monoclinic hafnium oxide (P21/c), Nb_Hf–La_Hf, charge +1, spin 1/2, about C1 symmetry, nucleus: Hf with 7 O at 2.00 to 2.42 Å, 2.2 Å from the atom with the most spin by DD-PBE0 on HSE06 geometries (remark: the isotropic part lacks core polarization) → ¹⁷⁷Hf isotropic hyperfine parameter a_iso -23.9 MHz, axial part (A∥ − A_iso)/2 of the ¹⁷⁷Hf hyperfine tensor -1.00 MHz
ordered Hf0.5Zr0.5O2 (Pc), N_O–Ga_Hf, polar orthorhombic phase, Hf and Zr in alternate (001) planes, charge +1, spin 1/2, on the O site with 2 Hf and 1 Zr at a mean 2.11 Å, about C1 symmetry, nucleus: Hf with 7 O at 2.08 to 2.30 Å, 3.07 Å from the atom with the most spin by PBEsol on HSE06 geometries (remark: the isotropic part lacks core polarization) → ¹⁷⁷Hf isotropic hyperfine parameter a_iso 24.9 MHz, axial part (A∥ − A_iso)/2 of the ¹⁷⁷Hf hyperfine tensor 2.73 MHz